r2SCAN shifted to the HSE06 gap gives RhAsSe in No. 29 a refractive index at 589 nm (along a) of 5.47, a refractive index at 589 nm (along b) of 5.58 and a refractive index at 589 nm (along c) of 5.58.

r2SCAN+rVV10 shifted to the HSE06 gap predicts that CsAgThSe3 in Cmcm has a refractive index at 589 nm (along a) of 2.66, a refractive index at 589 nm (along b) of 2.42 and a refractive index at 589 nm (along c) of 2.66.

r²SCAN gives Ga3MnSc3 in No. 12 a magnetisation of 0.25 T and a spin polarisation at Fermi level of -10 %.

r²SCAN gives Sc2MgHfN in P4/mmm a resistivity times mean free path along worst axis of 23.6 ×10⁻¹⁶ Ω m².

r²SCAN gives La2GeSi3 in Pmm2 a formation energy of -0.67 eV/atom.

r²SCAN predicts that the 193Ir Mössbauer spectrum of Li8IrO6 in R-3 has an isomer shift against Ir metal (Ir) of -1.10 mm/s.

r2SCAN shifted to the HSE06 gap predicts that AgTaMoO6 in P-31c has a refractive index at long wavelengths of 2.52, an electronic permittivity of 6.33, a refractive index at 589 nm of 2.88, a birefringence at long wavelengths of 0.086, a birefringence at 589 nm of 0.029 and an onset of direct absorption at 1 per μm of 2.31 eV.

r2SCAN+rVV10 gives Y2CaTe3 in No. 164 a mean Bader charge (Ca) of 1.44 e, a mean Bader charge (Y) of 1.64 e and a mean Bader charge (Te) of -1.57 e.